Calculated properties

- Ca2AlF8 (C2/m), +4.5% shear strain between [100] and [010]: r2SCAN lowest zone-center optical phonon frequency (negative if imaginary) 99.76 1/cm
- Heusler Co2MnGa (Fm-3m, no. 225): MACE-MPA-0 (machine-learned potential) lowest zone-center optical phonon frequency (negative if imaginary) 206.8 1/cm
- ordered Mg1.5Zn0.5Au (P4/mmm, no. 123): PET-OMAD-S (machine-learned potential) lowest zone-center optical phonon frequency (negative if imaginary) 60.64 1/cm
- Ge2S3 (R-3, no. 148), +2% uniaxial strain along [0001]: rVV10 lowest zone-center optical phonon frequency (negative if imaginary) 70.95 1/cm
- SiBr2Cl (C2/m, no. 12), at 2 GPa: LDA lowest zone-center optical phonon frequency (negative if imaginary) 47.43 1/cm
- BaOCl (C2/m, no. 12): rev-vdW-DF2 lowest zone-center optical phonon frequency (negative if imaginary) 70.70 1/cm
- Al2B4As3Sb3 (P3m1, no. 156), on the lattice of Ga2B4As3Sb3: r2SCAN lowest zone-center optical phonon frequency (negative if imaginary) 52.91 1/cm
- Ca2Mg3Al (R-3m): PET-OMAD-S (machine-learned potential) lowest zone-center optical phonon frequency (negative if imaginary) 119.9 1/cm
- HfRuFeAl (F-43m, no. 216): HSE06 lowest zone-center optical phonon frequency (negative if imaginary) -236.8 1/cm
- CsAuAlF6 (C2, no. 5): SevenNet-0 (machine-learned potential) lowest zone-center optical phonon frequency (negative if imaginary) -75.60 1/cm
- MnP-type WP (Pnma), +1.5% biaxial strain in the (001) plane: HSE06 lowest zone-center optical phonon frequency (negative if imaginary) 126.3 1/cm
- sodium niobate (P4mm, no. 99): AM05 (remark: doubtful) lowest zone-center optical phonon frequency (negative if imaginary) -56.02 1/cm
- molybdenum mononitride (P63/mmc, no. 194), -2.4% biaxial strain in the (10-10) plane: PBEsol lowest zone-center optical phonon frequency (negative if imaginary) 122.1 1/cm
- CaNi2InZn2 (P-3m1, no. 164), on the lattice of CaNi2AgZn2: HSE03 lowest zone-center optical phonon frequency (negative if imaginary) 96.71 1/cm
- V4PdZn (P4/mmm, no. 123), on the lattice of V4NiZn: PET-OMat-S (machine-learned potential) lowest zone-center optical phonon frequency (negative if imaginary) 61.32 1/cm
- NbRuAl (Cmcm, no. 63): PBEsol lowest zone-center optical phonon frequency (negative if imaginary) 98.57 1/cm, λ 0.724, mean free path le of conduction electrons at 300 K 4.060 nm
- NaMnSb (P4/nmm, no. 129): MACE-MPA-0 (machine-learned potential) (remark: not the ground state) lowest zone-center optical phonon frequency (negative if imaginary) 21.59 1/cm
- PdAuNiSn2 (P3m1, no. 156), +1% biaxial strain in the (10-10) plane, other dimensions held: MACE-MPA-0 (machine-learned potential) lowest zone-center optical phonon frequency (negative if imaginary) 50.94 1/cm
- silver aluminum telluride (Pmn21, no. 31): PET-OMat-S (machine-learned potential) lowest zone-center optical phonon frequency (negative if imaginary) 21.74 1/cm
- TaAu3 (P4/nmm, no. 129): MACE-MPA-0 (machine-learned potential) lowest zone-center optical phonon frequency (negative if imaginary) 42.16 1/cm
- lithium zirconate (C2/c, no. 15): r2SCAN lowest zone-center optical phonon frequency (negative if imaginary) 100.7 1/cm, lattice thermal conductivity at 300 K, averaged over x, y and z 10.45 W/(m K), Tr(κL)/3 at 300 K with zero isotopic mass variance 10.64 W/(m K)
- ZrMoS4 (Pm), -1.5% biaxial strain in the (001) plane: rVV10 lowest zone-center optical phonon frequency (negative if imaginary) 110.6 1/cm
- Sc2In2YN5 (R3m): PET-OMat-S (machine-learned potential) lowest zone-center optical phonon frequency (negative if imaginary) 75.82 1/cm
- NaSnH (P21/m, no. 11): r2SCAN lowest zone-center optical phonon frequency (negative if imaginary) 85.31 1/cm